Computed values

A film with its surfaces parallel to the (001) planes of MoPt2 (thickness ≈ 12 Å, Ni substituted for the outermost Pt) was studied in PBEsol, where its work function equals 5.15 eV.